Calculated properties

Zn2InAlS5 (P31m) was studied in optB86b-vdW, where its E_f equals -0.82 eV atom⁻¹.
Pt2Se (Pm) was studied in r2SCAN+rVV10 (remark: the magnetic order is undecided), where its site magnetic moment (max.) equals 0.16 Bohr magnetons, its magnetic polarization J equals 0.02 T, its absolute spin polarisation at the Fermi level equals 3 % and its lowest energy among non-FM spin configurations, referenced to FM equals 0.0 meV per magnetic atom.
Within r2SCAN, ZrWMoO7 (P-1) is found to have an E_f of -2.65 eV atom⁻¹.
Within r2SCAN, MnAlSi2 (Cmc2_1) is found to have a ρ of 4.38 g/cc, a decomposition energy (negative if stable) of 190 meV per atom and a cohesion energy of 4.09 eV atom⁻¹.
Within r2SCAN, LiMgCo2Mn4S8 (P-42m) is found to have a site magnetic moment (max.) of 4.06 Bohr magnetons, a magnetic polarization J of 0.47 T, an absolute spin polarisation at the Fermi level of 100 % and a lowest energy among non-FM spin configurations, referenced to FM of -164 meV per magnetic atom.
Nb8Mn12Be3Al(20-1) surface (P2/m) was studied in r2SCAN, where its E_surf equals 2.51 J/m².
ZnBe2Si3N6 (C2) was studied in DD-RSH-CAM with spin-orbit coupling, where its theoretical DD-RSH-CAM minimum direct gap minus fundamental gap equals 0.00 eV.
Within r2SCAN+rVV10, Cd3TeO5 (P2_1) is found to have an atomic volume of 13.8 Å³/atom.
TiMo2Fe (F-43m) was studied in r2SCAN, where its bulk modulus B equals 192 GPa.
Mn2ZnC (P6_3/mmc) (double counting: fixed, bands: pbesol, kelvin: 600) was studied in PBEsol+DMFT at 600 K with a fixed double counting, paramagnetic, where its charge gap of the paramagnetic DMFT solution equals 0.0 eV, its DFT+DMFT mass enhancement factor equals 4.73, its Sommerfeld coefficient γ per formula unit from DMFT equals 81.7 mJ/(mol K²), its long-time local moment from DMFT equals 1.81 Bohr magnetons and its DMFT instantaneous local magnetic moment equals 2.55 Bohr magnetons.
CuIn3Si2 (P1) was studied in r2SCAN, where its E_f equals 0.02 eV atom⁻¹.
LaMg2AsS5 (C2) was studied in r2SCAN+rVV10, where its atomic volume equals 20.7 Å³/atom.
Ru5B2 (P63/mmc) was studied in r2SCAN, where its ρ equals 10.80 g/cc, its decomposition energy (negative if stable) equals 54 meV per atom, its cohesion energy equals 6.42 eV atom⁻¹ and its DOS at E_F equals 0.50 per eV per atom.
Within r2SCAN, Ba2SmMgN3 (Pc) is found to have an atomic volume of 19.9 Å³/atom.
Ni2InGaO5 (C2/m) was studied in r2SCAN+U (remark: the magnetic order is undecided), where its site magnetic moment (max.) equals 1.70 Bohr magnetons, its magnetic polarization J equals 0.24 T and its lowest energy among non-FM spin configurations, referenced to FM equals -39.4 meV per magnetic atom.
BaVAg6 (P2_1/m) was studied in r2SCAN, where its ρ equals 8.19 g/cc, its decomposition energy (negative if stable) equals 67 meV per atom, its cohesion energy equals 3.05 eV atom⁻¹ and its DOS at E_F equals 0.40 per eV per atom.
Within r2SCAN, zinc-blende SnC is found to have a net spin moment of 0.00 μB per atom.
Nb8Ge (Fmmm) was studied in r2SCAN, where its H2 uptake by weight in the first reaction step equals 0.56 %.
BaHgGe2O6 (Pbcn) was studied in r2SCAN, where its atomic volume equals 16.0 Å³/atom.
Cu4SnTe4 (I-4) (spin-unpolarized) was studied in r2SCAN+rVV10, where its atomic volume equals 23.0 Å³/atom.
Within r2SCAN+rVV10, Al2TiS4 (Cmcm) (remark: the magnetic order is undecided) is found to have a net spin moment of 0.00 μB per atom.
BaCo4F12 (C2/m) was studied in r2SCAN+U, where its net spin moment equals 0.00 μB per atom.
Within r2SCAN, GeN (C2/m) is found to have a ρ of 5.25 g/cc, a decomposition energy (negative if stable) of 66 meV per atom, a cohesion energy of 4.41 eV atom⁻¹ and a DOS at E_F of 0.04 per eV per atom.
BaLaSn2N3 (Cmcm) was studied in r2SCAN, where its E_f equals -0.75 eV atom⁻¹.
Within r2SCAN, SnSi6 (P2_1/m) is found to have a cohesion energy of 4.43 eV atom⁻¹.
GaNbWS5 (P3) was studied in r2SCAN+rVV10, where its net spin moment equals 0.00 μB per atom.
Within r2SCAN+rVV10, VF2 (P-3m1) is found to have a theoretical E_g^dir of 2.43 eV.
Ti3Nb2Sb (P321) was studied in r2SCAN, where its E_f equals -0.29 eV atom⁻¹.
Within r2SCAN, Be3In2O4 (P-4m2) is found to have an E_f of -2.13 eV atom⁻¹.
MnTiN2 (P3m1) was studied in HSE06, where its theoretical E_g^dir equals 1.85 eV.
Within r2SCAN+U, Cu3Be2O5 (P42/mmc) is found to have an E_f of -1.68 eV atom⁻¹.
ZnZrO3 (P63mc) was studied in r2SCAN, where its ρ equals 5.72 g/cc and its cohesion energy equals 5.90 eV atom⁻¹.